DFT results

Mg$_{2}$Ga$_{2}$Se$_{2}$S$_{3}$ (space group No. 164) by r2SCAN+rVV10 -> bulk modulus B$_{0}$ 43 GPa
LaHfN$_{2}$ (space group No. 166), (10$\bar{1}$7) facet by r²SCAN -> vacuum work function 2.04 eV